First-principles data

compound & system & functional & total spin-up minus spin-down population of the Hf atoms [electrons] & total spin-up minus spin-down population of the O atoms [electrons] & total spin-up minus spin-down population of the S atoms [electrons] \\
\hline
baddeleyite-type HfO$_2$ & oxygen-site vacancy adjacent to substitutional sulfur on the oxygen site, defect charge +1, S = 1/2, O positions (3 × Hf, d$_{avg}$ = 2.08 Å) and (3 × Hf, d$_{avg}$ = 2.08 Å), ~C1 point symmetry & HSE & 0.62 & 0.30 & 0.08 \\